Calculated properties

Cr2In (I4/mmm)
functional: r2SCAN meta-GGA
volume: 14.3 Å³ per atom

Bi4S3Te3 (P1), point defect V(S) (q = 0) (site 2 of 3), calculated in a cell of 30 atoms
functional: PBE+D3(BJ)
mean outward shift of the defect site's first shell of neighbours: -0.053 Å
largest shift of a host atom: 0.416 Å

CaCdCl4 (C2/m), sheet, 1 layer
functional: HSE06@PBE
ionization energy: 9.02 eV

Li2AlBS4 (I-4)
functional: DFT (PBEsol)
hole mass (harmonic mean over directions): 0.562 m_e
highest zone-centre vibration of the computed cell: 654.1 cm⁻¹

Ga5N2P2As (R3m), (11-20) surface plane, 7.2-Å-thick slab
functional: DFT-LDA
surface energy: 0.54 J/m²

SrCaTi2O6 (Cmcm), Fe substituting for Ti, 12.5% Fe
functional: DFT (PBEsol)
lattice constant a: 7.662 Å
lattice constant b: 7.702 Å
lattice constant c: 7.673 Å
mean distance from the doped site to its 6 nearest neighbours: 1.895 Å
change in volume per atom: -1.184 %

PdNiSi2 (Pmn2_1), (100) surface plane, 8.5-Å-thick slab
functional: r2SCAN meta-GGA
surface energy: 1.65 J/m²

Sn2SSe (Pmn2_1), (100) surface plane, 8.2-Å-thick slab
functional: DFT-LDA
electron affinity: 4.40 eV

W2S3Se (P3m1), point defect V(Se) (q = 0), 24-atom cell, chemical potentials of the pure elements
functional: r2SCAN+D3(BJ)-ATM+SOC
remark: doubtful: it includes the strain energy of another functional's geometry
formation energy: 2.63 eV

L10 NiFe, (101) surface plane, 4.1-Å-thick slab
functional: r2SCAN meta-GGA
work function: 4.84 eV

SnSi7Ge8 (Pm), neutral Si-on-Ge antisite (site 7 of 8), 32-atom cell
functional: GFN1-xTB (tight binding)
calculated widest gap near the Fermi level: 0.239 eV
calculated gap between filled and empty levels: 0.239 eV

Co2Al5 (C2/m), Fe substituting for Co, 12.5% Fe
functional: PW91
density of states within about 0.4 eV of the Fermi level: 0.433 states/eV per atom

AlInN2 (R3m), (11-20) surface plane, 4.9-Å-thick slab
functional: HSE06@PBE
ionization energy: 5.78 eV

Sn3PbTe4 (Pm-3m), point defect Sn(Te) (q = 0) (next to 2 Pb and 4 Sn), calculated in a cell of 32 atoms
functional: r2SCAN meta-GGA
calculated gap between filled and empty levels: 0.000 eV

ZrTiTe4, Nb substituting for Zr in a sheet, 16.7% Nb
functional: DFT (PBEsol)
work function: 4.81 eV

Ir2PdZnB2 (Cc)
functional: PET-MAD-S 1.6 (machine-learned potential)
volume: 12.3 Å³ per atom